Simulation summary

At the DFT (PBEsol) level, Al lattice sites left vacant at random in Al$_3$Zr (I4/mmm) (D023 structure, 5.8 per 100 lattice sites, or 8% of the Al sites) shows a typical d$_{NN}$(Zr–Zr) of 3.96 angstrom, a typical distance d(Zr–Al) to the closest Al atom of 2.80 angstrom and a typical d$_{NN}$(Al–Al) of 2.81 angstrom.
At the DFT (PBEsol) level, Si lattice sites left vacant at random in ZrSi$_2$ (Cmcm) (5.9 per 100 lattice sites, or 9% of the Si sites) shows a typical d$_{NN}$(Zr–Zr) of 3.50 angstrom, a typical distance d(Zr–Si) to the closest Si atom of 2.67 angstrom and a typical d$_{NN}$(Si–Si) of 2.46 angstrom.